Computed values

LAK on r2SCAN geometries predicts that a Zn atom (bonded to 3 O; to 4 O without the defect; 2.83 Å from the defect) at interstitial H (charge -1; as a hydroxyl; nearest metals In at 2.5 Å, In at 2.5 Å, In at 2.7 Å, Zn at 2.8 Å and Zn at 2.8 Å) in a-InGaZnO4 cooled at a rate of 3 × 10¹² K/s (remark: such values missed their lab check; a learned potential made the glass; it may ionize in a larger cell; metals trap two of the electrons, and in HSE06 such forms are almost never as stable as charge +1; includes a lasting rearrangement of the glass) has a ⁶⁷Zn quadrupole coupling C_Q (eQV_zz/h) of 25.4 MHz. ωB97M-V/SMD//B3LYP-D4 gives the aqueous oxidation of the Si-Si bond of SiH(SiH3)(OH)-SiH3 (a cluster model of silicon) by peracetic acid (3 further explicit waters, etchant at 1 mol/L, multistep oxidation) (remark: this method missed its lab check) a ΔG‡ at 25 °C (maximum rise in G from the reactants or any prior minimum) of 84.4 kJ/mol, a log10 of the per-bond transition state theory rate in s⁻¹ at 25 °C in 1 M etchant of -2.0 and a log10 of the dilute-limit bimolecular TST rate constant per bond in M⁻¹ s⁻¹ at 25 °C of -2.0. DLPNO-CCSD(T)/CBS//B3LYP-D4 plus ωB97M-V/SMD solvation predicts that aqueous hydrolysis of SiF3-OH at the Si–O linkage (3 further explicit waters, in pure water, associative path) (remark: this method missed its lab check) has a Gibbs free energy of the fourth transition state (Si-O bond cleavage) relative to the separated reactants at 25 °C of 25.9 kJ/mol and a relative Gibbs energy of the post-reaction complex (25 °C, separated reactants as zero) of 21.4 kJ/mol. ωB97M-V/SMD//B3LYP-D4 gives the aqueous-phase oxidation of SiH2(OH)-SiH(SiH3)2 (a model cluster for silicon) by HO2⁻ at the Si-Si bond (3 further explicit waters, etchant at 1 mol/L, multistep oxidation) (remark: this method missed its lab check) a ΔG‡ at 25 °C (maximum rise in G from the reactants or any prior minimum) of 28.8 kJ/mol, a log10 of the per-bond transition state theory rate in s⁻¹ at 25 °C in 1 M etchant of 7.7 and a log10 of the dilute-limit bimolecular TST rate constant per bond in M⁻¹ s⁻¹ at 25 °C of 9.7. ωB97M-V/SMD//B3LYP-D4 gives H3PO4-mediated Si–N bond breaking with H3O⁺ participation in the Si(NHSiH3)2F-NHSiH3 cluster model of SiN_x in aqueous media (3 further explicit waters, etchant at 1 mol/L, its parts already together, associative path) (remark: this method missed its lab check) a ΔEel(separated reactants → reactant complex) of -43.7 kJ/mol, an electronic energy of the first transition state (Si-O bond formation) relative to the separated reactants of -43.9 kJ/mol, an electronic energy of the intermediate (IM, adduct) relative to the separated-reactant asymptote of -81.5 kJ/mol, a ΔE_elec of the Si–N bond-breaking transition state TS2 vs. separated reactants of -50.9 kJ/mol and a relative electronic energy of the product complex (separated reactants set to zero) of -105.3 kJ/mol. HSE06 (partly with r2SCAN force constants) + T-matrix and Boltzmann transport gives an As interstitial (As_{i}) in wurtzite aluminum nitride (charge -1, no free-carrier scattering, 1e20 defects/cm³) (remark: the same calculation in r2SCAN missed its lab check on dopants that give free carriers; the defect's scattering is probably a little low; rough, as a distortion around the defect is nearly unstable) a mean phonon scattering rate at 2 THz due solely to defect-induced IFC changes of 22 ns⁻¹, a mean phonon scattering rate at 3 THz due solely to defect-induced IFC changes of 310 ns⁻¹, a mean phonon scattering rate at 4 THz due solely to defect-induced IFC changes of 77 ns⁻¹, a mean phonon scattering rate at 6 THz due solely to defect-induced IFC changes of 210 ns⁻¹, a mean phonon scattering rate at 8 THz due solely to defect-induced IFC changes of 190 ns⁻¹ and a mean phonon scattering rate at 12 THz due solely to defect-induced IFC changes of 190 ns⁻¹. TASK predicts that an O vacancy with added N near the interface of monoclinic HfO2(001) on amorphous SiO2 (0.2 Å into the monoclinic HfO2 from interface 1) (remark: one site in one model; a metastable level in HSE06; includes a wider rearrangement of the stack; the same calculation in HSE06 missed its lab check) has a trap level Et(+1/0) above EV of monoclinic HfO2 of 2.67 eV. DD-r2SCAN gives a native O interstitial adjacent to a native O interstitial (O_{i}–O_{i}) in bixbyite indium(III) oxide (in its lowest form at each charge) (remark: the pair may not be bound; not checked against measurements) a (2+/1+) defect level above the top of the valence band of 0.94 eV, a dε(+2/+1)/dP, referenced to the VBM of 0 meV/GPa and a ∂(E_CBM − ε(+2/+1))/∂P of 36 meV/GPa. DFT (r2SCAN) gives Au_{i} migration in β-silicon nitride (P63/m) (path: the lowest for long-range travel along one line, charge -1) (remark: not checked against measurements) a lowest principal component of the activation elastic dipole tensor, transition state minus the orientation average of the ground state (positive if the crystal expands) of -1.7 eV, a second-largest eigenvalue of the migration dipole tensor P_sad − ⟨Pgs⟩, ground state averaged over its orientations, positive sign for dilation of 0.1 eV and a largest eigenvalue of ΔPij = Pij(saddle) − ⟨Pij(ground state)⟩ averaged over orientations (positive for lattice expansion) of 0.1 eV. r2SCAN+rVV10 gives t-ZrO2:Gd (P42/nmc) with 12.5% Gd on the cation sublattice and 3.12% charge-compensating V_O on the O sublattice (clamped to the polar phase's (001) plane at 0% biaxial strain, in its own lowest orientation, one quasi-random Zr28Gd4O62 cell) (remark: the tetragonal cell is distorted, and is tetragonal only on average) a crystal volume per cation-sublattice site of 34.71 Å³ and a mean in-plane stress (tensile positive) of 2.2 GPa. ωB97M-V/SMD//B3LYP-D4 with 12 explicit outer waters and a learned potential's vibrations gives the aqueous conversion of [Fe(NH3)2(OH)(H2O)2]⁺ (trigonal bipyramidal, quintet) to [Fe(NH3)2(OH)(H2O)3]⁺ (octahedral, quintet) (balanced by liquid water) (remark: not checked against measurements; unsure by about 10 kJ/mol) a Gibbs energy change under standard-state conditions at 25 °C of 6.0 kJ/mol. r2SCAN-D4//ωB97X-D3(BJ) predicts that the gas-phase dissociation InH3(AsH3) → InH3 + AsH3 (remark: not checked against measurements) has a bond dissociation energy (BDE) at 0 K of 0.34 eV. RPBE//r2SCAN+rVV10 predicts that the reaction Hf(OCH3)3* + Cl* + CH3OH(g) → Hf(OCH3)4* + HCl(g) at a top Hf atom (originally bonded to 4 O and 3 Cl) on chlorinated (-111) facet of m-HfO2 carrying 9.2 Cl per square nanometre (1.31 nm² cell) (remark: not checked against measurements; a state may be metastable; includes the strain of a crowded layer; may include a rearrangement of the surface) has a ligand uptake energy (negative = exothermic) of 0.10 eV. r2SCAN-D4//PBE0-D3(BJ) gives the gas-phase reaction AlH2(OiPr) → AlH + iPrOH (remark: not checked against measurements) an enthalpy of reaction at 298 K of 274.9 kJ/mol. rev-vdW-DF2 gives N(CH3)2/Al3Ta(110) (Al-terminated) a shortest N-Al distance (adsorbate N, surface Al) of 2.02 Å, a C–H bond length in the adsorbate of 1.10 Å and a C–N bond length in the adsorbate of 1.48 Å. ωB97M-V//ωB97X-D3(BJ) gives the fragmentation pathway [GaCl2(AsH3)]⁺ → GaCl(AsH3) + [Cl]⁺ (gas phase) (remark: not checked against measurements) a dissociation energy (T = 0 K) of 8.41 eV. PBE0-D3(BJ) gives the gas-phase reaction TeH(vinyl) → TeH2 + C2H2 a size of the imaginary frequency along the reaction coordinate at the transition state of 123 cm^-1, a RTS(C-H) for bond breaking of 1.096 Å, a RTS(Te-C) for bond breaking of 4.340 Å and a length of the incipient Te-H bond at the first-order saddle point of 3.003 Å. RPBE gives 2 atomic planes of hcp Ti(0001) sandwiched between two fcc Ir(111) electrodes (listed from the bottom up, matched at 16:13:16 surface cells, strained by up to 1.8%, each crystal's close-packed rows turned from the last one's by 14° then 14°, the two leads aligned) (remark: the same calculation in r2SCAN missed its lab check; an idealized interface; a layer is distorted or partly rebuilt; a lower structure may exist) a work of adhesion (between the lower Ir and the Ti) of 4.70 J/m² and a Wad of the Ti/upper Ir interface of 4.79 J/m2. DD-r2SCAN gives a monovacancy (V_{Ge}) in alpha-germanium (net spin 1 μB at charge -1 and 2 μB at charge -2, in a metastable form at charge -1) (remark: the spin is unsure; depends on the cell's size) a (1-/2-) defect level above the top of the valence band of 0.34 eV and a (1-/2-) defect level below the bottom of the conduction band of 0.36 eV. optB88-vdW//rev-vdW-DF2 gives the reaction AlH2(CH3)* → AlH2* + CH3* on Al-terminated γ-TiAl(110) (remark: this method puts whole depositions too far uphill) a reaction energy relative to isolated adsorbed species, without coadsorbate interactions of 0.49 eV. RPBE on r2SCAN geometries predicts that N_Si at the (0001) stacking fault in tantalum disilicide (P6222) (with a shift of 1/6[2-1-10]) (remark: not checked against measurements; the reference site may not be converged; a lower structure may be missing) has a segregation energy at the site closest to the fault plane (negative = bound) of -0.002 eV and a ΔE_seg (most favorable site near the fault, negative = segregation favored) of -0.687 eV. DD-PBE0 on HSE06 geometries gives a vacancy of Ge next to interstitial F in zinc-blende SiGe (F-43m) (an ordered alloy, charge -1, spin 1, about Cs symmetry, nucleus: Si with 4 Ge at 2.40 to 2.42 Å, 2.42 Å from the atom with the most spin, mean of 2 alike, the higher in isotropic coupling's size of 2 such) (remark: the isotropic part lacks core polarization) a ²⁹Si Fermi contact term of -11.5 MHz and an axial spin-dipolar term b of the ²⁹Si A-tensor (A∥ = a_iso + 2b) of -2.66 MHz. harmonic transition-state theory on optB88-vdW//rev-vdW-DF2 gives the reaction MoF* → Mo* + F* on Mo(111) (remark: the same calculation in rev-vdW-DF2 missed its lab check on barriers) a log₁₀ of the forward rate constant kf (s⁻¹) at 200 °C of 8.1, a log₁₀ of the forward rate constant kf (s⁻¹) at 300 °C of 8.9, a log₁₀ of the forward rate constant kf (s⁻¹) at 400 °C of 9.5 and a log10 of the site-normalized backward rate constant in s⁻¹ at unit coverages, 300 °C of 10.8. r2SCAN-D4//PBE0-D3(BJ) predicts that the gas-phase reaction MoCpEt(CO)3 → MoEt(CO)3 + Cp (remark: not checked against measurements) has a bond dissociation enthalpy at 298 K of 348.9 kJ/mol.